Calculated properties

When Mn2Rh3Bi (P-3m1) is calculated with PET-OMat-S (machine-learned potential), the volume per atom is 15.9 A^3/atom. When ordered BaSn0.5Ge0.5O3 (P4/mmm) ((001)-plane biaxial strain: +2.4%, cell clamped out of plane) is calculated with GGA-PBEsol, the mean nearest-neighbour distance is 2.161 Å, the minimum first-shell coordination distance d_min of Ba is 2.813 Å and the maximum first-shell Ba–neighbour separation r_max is 2.945 Å. When C34H20F4O2 (P-1) (at 1.5 gigapascals) is calculated with rVV10 (remark: doubtful), the directionally averaged hole effective mass (harmonic mean) is 1.514 m_e. We ran HSE on C4H7BrINTe2 (Cc) (uniaxial strain ε = +2% along [001]) and found that its calculated lowest direct band-gap energy E_dir is 2.797 eV, its directionally averaged hole effective mass (harmonic mean) is 2.427 m_e, its energy relative to the unstrained structure is 0.154 meV atom⁻¹ and its uniaxial stress (tension positive) is 0.112 GPa. We ran rVV10 on CH3F2NOS (P-1) (biaxial ε∥ = -2%, (100) plane) and found that its energy relative to the unstrained structure is 0.534 meV atom⁻¹ and its average in-plane stress (σxx + σyy)/2 (tensile > 0) is -0.397 GPa. We ran B3PW91 on Cs4CuAuAs2 (C2/m) and found that its calculated band gap is 2.00 eV. When C10Br8 (P21/c) is calculated with SOGGA, the electron effective mass m* is 1.52 m_e. We ran PET-OMat-S+D3(BJ) (machine-learned potential) on ordered Mg0.5Hg0.25Cd0.25Se (P3) and found that its volume per atom is 27.5 A^3/atom. When ordered GeAs0.5P0.5 (Amm2) is calculated with DFT-LDA, the density of electronic states g(E) within roughly 0.4 eV on either side of the Fermi level is 0.245 states/eV per atom. We ran SOGGA on ordered Hg0.4Cd0.6Te (R3m) (biaxial ε∥ = +2%, (11-20) plane) and found that its energy relative to the unstrained structure is 5.258 meV atom⁻¹ and its average in-plane stress (σxx + σyy)/2 (tensile > 0) is 1.317 GPa. When OsTeSe (P2/m) is calculated with PET-OMat-S (machine-learned potential), the formation energy is -0.07 eV atom⁻¹. When CaBi2SnO6 (P-6m2) is calculated with SevenNet-l3i5 (machine-learned potential), the volume per atom is 16.2 A^3/atom. We ran DFT-LDA on MgIn3 (Pm-3m) (remark: doubtful) and found that its ⟨vF⟩ is 12.96 10⁵ m/s. We ran r²SCAN on TiSnS2Se2 (C2/m) and found that its calculated band gap is 0.00 eV. We ran r²SCAN on wolframite-type manganese(II) molybdate (P2/c) (biaxial ε∥ = -2.25%, (001) plane) and found that its length of lattice vector a is 4.649 Å, its length of lattice vector b is 5.602 Å, its unit-cell parameter c is 5.043 Å, its theoretical density is 5.434 g/cc, its mean nearest-neighbour distance is 1.872 Å and its out-of-plane strain normal to (001) is 1.761 %. In experiments on unstrained MnMoO4 (monoclinic, C2/m), the density is 4.05 g/cm³ (298 K). When FeCo4In5 (P4/mmm) is calculated with GGA-PBEsol, the density of electronic states g(E) within roughly 0.2 eV on either side of the Fermi level is 0.836 states/eV per atom and the maximum atom-resolved spin moment is 2.230 μ_B. When C10H6Cl2N2S2 (P-1) (at 4 gigapascals) is calculated with HSE06+D3(BJ), the calculated band gap is 2.84 eV. We ran PBEsol+SOC on Ti2Co3Ni2Al3 (P4mm) (on the lattice of Ti2Ru3Ni2Al3) and found that its density of electronic states g(E) within roughly 0.2 eV on either side of the Fermi level is 0.733 states/eV per atom, its maximum atom-resolved spin moment is 1.091 μ_B and its maximum absolute local orbital moment is 0.040 μ_B. We ran r²SCAN on Cr3GaHfSe8 (R3m) (parallel spins) and found that its volume per atom is 22.6 A^3/atom. When InAg2SnBi (C2/m) is calculated with GGA-PBEsol, the volume per atom is 24.5 A^3/atom. We ran GGA-PBEsol on Al3BNP3 (Cm) (biaxial ε∥ = -2%, (010) plane) and found that its median of the energy distribution of optical transitions is 4.591 eV, its energy relative to the unstrained structure is 9.984 meV atom⁻¹ and its average in-plane stress (σxx + σyy)/2 (tensile > 0) is -5.104 GPa. When Pt4Rh2NiAl7 (C2/m) is calculated with GGA-PBEsol, the volume per atom is 13.7 A^3/atom. We ran HSEsol on Ta4Co7Ag (R-3m) and found that its density of electronic states g(E) within roughly 0.4 eV on either side of the Fermi level is 0.543 states/eV per atom, its spin polarization around the Fermi energy is 14.14 % and its maximum atom-resolved spin moment is 2.101 μ_B. We ran DFT-LDA on Ba3PbO4 (Cmmm) and found that its compression modulus is 91 GPa. We ran HSE on ZnAlSbSe (R3m) and found that its formation energy is -0.55 eV atom⁻¹. When Ge2SiN4 (I-42d) (uniaxial strain ε = -2% along [001]) is calculated with GGA-PBEsol, the calculated band gap is 2.58 eV. We ran GGA-PBEsol on CoAg6Al (P4/mmm) (biaxial ε∥ = +1.5%, (001) plane) and found that its density of electronic states g(E) within roughly 0.4 eV on either side of the Fermi level is 0.607 states/eV per atom, its maximum atom-resolved spin moment is 1.668 μ_B, its energy relative to the unstrained structure is 2.308 meV atom⁻¹ and its average in-plane stress (σxx + σyy)/2 (tensile > 0) is 1.490 GPa. When Nb2W5 (R-3m) is calculated with r²SCAN, the volume per atom is 16.4 A^3/atom. When TaNO (C2/m) (+0.8% biaxial strain in the (100) plane) is calculated with GGA-PBEsol (remark: doubtful), the directionally averaged hole effective mass (harmonic mean) is 1.084 m_e. We ran SevenNet-l3i5 (machine-learned potential) on Ag3TlZrS4 (P-43m) (+0.5% biaxial strain in the (001) plane) and found that its energy relative to the unstrained structure is 0.183 meV atom⁻¹ and its average in-plane stress (σxx + σyy)/2 (tensile > 0) is 0.207 GPa. We ran optB88-vdW on KNi2Sb2P2 (Immm) (sheared by +4.5% between the [010] and [001] axes) and found that its density of electronic states g(E) within roughly 0.2 eV on either side of the Fermi level is 0.420 states/eV per atom. We ran PBEsol0 on Pd2Si5GeP4 (P1) (-3% uniaxial strain along [010]) and found that its calculated band gap is 1.08 eV.